Formula  System  Functional  Remark  C_Q(¹⁷O) [MHz]  Quadrupolar asymmetry parameter ηQ
amorphous InGaZnO_x (In/Ga/Zn molar ratio 1/4/1)  O atom (of a hydroxyl; neighbours Ga at 1.92 Å (which has 5 O), Ga at 1.92 Å (5 O); H at 0.973 Å; 0.97 Å from the defect) at an O vacancy holding two H (charge +2; as one H on metal and a hydroxyl; the missing O was bonded to 2 Ga and 1 Zn; nearest metals Ga at 1.8 Å, Ga at 1.9 Å, Zn at 2.6 Å, Ga at 2.9 Å and Ga at 3.7 Å)  LAK on r2SCAN geometries  such values missed their lab check; a learned potential made the glass  6.87  0.65